First-principles data

[PBE] Fe₄HfMnO₈ (F4̄3m, cubic) (remark: not the ground state): density = 5.939 g/cc, average distance from each atom to its closest neighbor = 2.014 angstrom, a-axis length = 8.680 angstrom, mean separation ⟨d⟩ between hafnium and its 4 closest neighbors = 1.991 angstrom
[r2SCAN+rVV10] Ga3PAsSb (Imm2), neutral P-on-Sb antisite, 30-atom cell, from the pure elements (remark: doubtful: it includes the strain energy of another functional's geometry): formation energy = -0.72 eV
[r2SCAN] hexagonal close-packed lanthanum, (101̄0) surface plane, film 6.3 angstroms in thickness (remark: doubtful: it includes the strain energy of another functional's geometry): surface formation energy = 0.77 J m-2
[HSE06@PBE] CuPt-ordered GaP₀.₅As₀.₅, (112̄0) surface plane, film 9.8 angstroms in thickness: ionization energy = 5.48 eV
[LDA] SbGaSe₂Te (R3m, rhombohedral), free-standing 2D crystal, 2 layers thick: density of states at the Fermi energy = 0.168 states/eV per atom
[vdW-DF-cx] Ge₂PbC₃ (P3m1, trigonal), tin dopant on a germanium site (site 2 of 2), 1/8 substitution (remark: doubtful: it includes the strain energy of another functional's geometry): substitution energy E_sub = 0.38 eV
[r2SCAN] Hf5CN4 (I4/m), neutral Hf vacancy (next to 2 C and 4 N), 30-atom cell, from the pure elements (remark: doubtful: it includes the strain energy of another functional's geometry): formation energy = 2.81 eV
[vdW-DF-cx] hexagonal molybdenum ditelluride, iron dopant on a molybdenum site, doped at 1 in 8, biaxially strained by +2% in the (0001) plane: cell spin magnetic moment = 2 μB, maximum local spin moment = 1.917 μB
[PBEsol] NbWSi₄ (Cmmm, orthorhombic): lowest optical phonon frequency at Γ (imaginary shown as negative) = 164.0 1/cm
[SevenNet-0+D3(BJ) (machine-learned potential)] HfSnS₂Se₂ (Pm, monoclinic) (remark: without LO-TO splitting): highest Γ-point phonon frequency = 292 1/cm
[PBE+D3(BJ)] BiSbTe₃ (Pmc2₁, orthorhombic), neutral vacancy on the bismuth sublattice (site 2 of 2), 40 atoms per supercell: avg. 1NN radial relaxation around the defect (+ outward, − inward) = -0.259 angstrom, maximum host-atom displacement Δr_max = 1.388 angstrom
[rSCAN] Be₅Fe₂Al₄ (C2/m, monoclinic), lithium dopant on a beryllium site (site 3 of 3), 1/15 substitution: N(E) within ~0.4 eV of E_F = 0.365 states/eV per atom